First-principles data

unsupported 6-cation-layer (001) slab cleaved from ferroelectric o-ZrO₂ (Pca21), polar axis c, 1×2 cell, with 2 × (OH⁻ added on the positive face and H⁺ added on the negative face), doped with 2 Y for Zr and 1 O vacancy per 53 Å² cell, dopants in the middle layers; PBEsol on r2SCAN+rVV10 geometries (remark: not checked against measurements; the doped film is only metastable; includes a rearrangement of a face); solution energy relative to bixbyite Y₂O₃ and monoclinic ZrO₂: -0.130 eV per Y